{"compound": "gas-phase reaction Ru(C2H5)Cp(CO)2 + SiH(OSiH3)3 → RuHCp(CO)2 + Si(OSiH3)3(CH2CH3)", "system": "second reactant: a molecular model of a hydride; surface modeled: silica", "method": "ωB97M-V//ωB97X-D3(BJ)", "remark": "not checked against measurements; DFT didn't confirm the whole path; part of the path wasn't followed, so the barrier may be higher", "enthalpy change from the separated reactants to the singlet activated complex at 298 K [kJ mol⁻¹]": 179.6}
{"compound": "homogeneous gas-phase silylation step WO2Cl2 + Si2H6 → WO2(SiH3)Cl + SiH3Cl", "method": "CCSD(T)//ωB97X-D3(BJ)", "remark": "not checked against measurements; DFT didn't confirm the whole path; part of the path wasn't followed, so the barrier may be higher; its basis overbinds saddles with such heavy atoms, so the barrier is probably too low", "enthalpy change from the separated reactants to the singlet activated complex at 298 K [kJ mol⁻¹]": 138.8}
{"compound": "the gas-phase silylation RhCl(CO)2 + SiH2Cl2 → Rh(SiHCl2)(CO)2 + HCl", "method": "PW6B95-D3(BJ)//ωB97X-D3(BJ)", "remark": "not checked against measurements; a lower saddle may exist", "enthalpy of the singlet transition state for step 1 of 2 relative to the separated reactants at 298 K [kJ mol⁻¹]": -39.8}
{"compound": "gas-phase reaction Rh(acac) + H2 → RhH2(acac)", "system": "acac: acetylacetonate", "method": "ωB97M-V//ωB97X-D3(BJ)", "remark": "this method missed its lab check on activation energies; a ground state's spin is unsure", "H(TS) − H(separated reactants) at 298 K for triplet step 2 of 2 [kJ mol⁻¹]": -17.2}
{"compound": "metathesis reaction TaBr5 + AlH3 → TaHBr4 + AlH2Br in the gas phase", "method": "r2SCAN-D4//ωB97X-D3(BJ)", "remark": "not checked against measurements", "enthalpy of the singlet transition state for step 2 of 2 relative to the separated reactants at 298 K [kJ mol⁻¹]": -95.9}
{"compound": "gas-phase ligand exchange BCl3 + Al(N(CH3)2)3 → BCl2N(CH3)2 + Al(N(CH3)2)2Cl", "method": "PBE0-D3(BJ)//ωB97X-D3(BJ)", "remark": "not checked against measurements", "enthalpy of the singlet transition state for step 2 of 2 relative to the separated reactants at 298 K [kJ mol⁻¹]": -173.4}
{"compound": "homogeneous gas-phase conversion of Ir(acac)(CO)2 and BH3 into IrH(CO)2 and BH2OC(CH3)(CHC(CH3)(O)) by exchange of ligands", "system": "acac: acetylacetonate", "method": "ωB97M-V//ωB97X-D3(BJ)", "remark": "not checked against measurements", "enthalpy of the singlet transition state for step 2 of 2 relative to the separated reactants at 298 K [kJ mol⁻¹]": -39.3}
{"compound": "gas-phase reaction Hf(N(CH3)2)3Cp + SiH(NH2)3 → HfH(N(CH3)2)2Cp + Si(NH2)3(N(CH3)2)", "system": "second reactant: a molecular model of a hydride on nitride; surface modeled: silicon nitride", "method": "r2SCAN-D4//ωB97X-D3(BJ)", "remark": "not checked against measurements", "enthalpy of the singlet transition state for step 1 of 2 relative to the separated reactants at 298 K [kJ mol⁻¹]": 26.1}